DFT results

1. Ti$_{2}$NbCN$_{2}$ (R-3m): DFT (r2SCAN) calculated band gap 0.00 eV
2. YOsBeB (Pna2$_{1}$): hybrid DFT (HSE06) calculated band gap 0.40 eV
3. Rb$_{2}$Ba$_{2}$ZrSb$_{2}$Te$_{2}$ (C2/c): hybrid DFT (HSE06) calculated band gap 1.66 eV
4. K6Ni3Sb2P4 (Cmcm): DD-RSH-CAM with spin-orbit coupling calculated band gap 1.53 eV